Simulation summary

Within BLYP+D3, AlPS4 (C2/m) is found to have a direction-averaged hole mass m_h (harmonic mean) of 1.152 m_0. S-site P (site 2 of 2) in Ge3S2Se (P21/m, monoclinic) (substituted fraction x = 1/8) was studied in MACE-MPA-0 (machine-learned potential) (remark: doubtful: it includes the strain energy of another functional's geometry), where its ΔE_sub equals 0.96 eV. Within r²SCAN+rVV10, Co2Pd7Ni5 (P3m1) is found to have a density of electronic states g(E) within roughly 0.4 eV on either side of the Fermi level of 1.045 states/eV per atom, an electron spin polarization in an energy window around E_F of -66.07 % and a largest on-site spin moment of 2.195 μB. Within DFT-HSE06, CoPt5Ni4(1 1 0) surface (P4/mmm, tetragonal) (d_slab = 3.8 Å) (remark: doubtful: it includes the strain energy of another functional's geometry) is found to have an E_surf of 2.00 J/m^2. Within r²SCAN+SOC, Na substituting for Ca (next to 8 In, 3 Pt and 2 Sn) in Ca2Pt2In3Sn (Cm) (1 in 8) (remark: doubtful: it includes the strain energy of another functional's geometry) is found to have a ΔE_sub of 1.22 eV. AgCu (R-3m, rhombohedral) was studied in PET-MAD-S 1.6 (machine-learned potential), where its cell volume per atom equals 14.6 Å³/atom. Within HSE12s, the (100) surface of RbNa2SbO4 (I-42m) (14.9 Å film) is found to have a calculated min. direct gap of 4.401 eV. Within DFT-PBEsol, P-site Si in AgIn3P2Se2 (P-4m2, tetragonal) (substituted fraction x = 1/8) is found to have a ΔE_sub of 1.34 eV.